Computed values

compound  symmetry  functional  Debye temperature from elastic constants [K]
ScCoZn intermetallic  No. 74  PBEsol  422.2